compound	symmetry	system	functional	calculated energy band gap [eV]
monoclinic Al6P4SbAs(010) surface	Cm	t_film = 17.9 Å	HSE06@PBE	1.21